Computed values

Q: What does r2SCAN give for ZnBaGe<sub>3</sub> (Pnma) (temperature: 1200, phases: melt)?
A: The density in the molten state at 1200 K (DFT-MD) is 4.97 g/cm3, the mean atomic diffusivity D in the liquid phase (AIMD, 1200 K) is 2.7 10⁻⁵ cm²/s and the AIMD DOS at E<sub>F</sub> of the melt at 1200 K is 0.40 per eV and atom.